Calculated properties

Ir thermal ALD (Ir(EtCp)(CHD)/purge/CH₃OH/purge) on Ir(111), doses: 10 Pa for 2 s then 100 Pa for 10 s, with 5 s purges, chd: 1,3-cyclohexadiene by a mean-field microkinetic model on rev-vdW-DF2 (worse than guessing on published processes) (remark: this model missed its lab check; the model has no sink for the precursor's carbon, so any that stays limits growth; no growth of Ir, with solid C favoured; that may be false, as this functional puts deposition too far uphill) -> net Ir growth per cycle (100 °C) 0.00 atoms/nm², net Ir growth per cycle (200 °C) 0.00 atoms/nm², net Ir growth per cycle (300 °C) 0.00 atoms/nm², net Ir growth per cycle (400 °C) 0.00 atoms/nm²